Simulation summary

Q: What does r²SCAN with HSE06 band edges give for Cu vacancy in SrCuScSe2S (Cmcm) (in the growth that favours it most)?
A: The formation energy with Fermi level at valence band top (charge +1) is 0.93 eV, the formation energy with Fermi level at valence band top (charge 0) is 0.69 eV and the formation energy with Fermi level at valence band top (charge -1) is 0.71 eV.

Q: What does r²SCAN+rVV10 with HSE06 band edges give for interstitial H in Y2ZnSe4 spinel (under the most favorable growth conditions for the defect)?
A: The formation energy with Fermi level at valence band top (charge +1) is 0.51 eV and the formation energy with Fermi level at valence band top (charge -1) is 2.38 eV.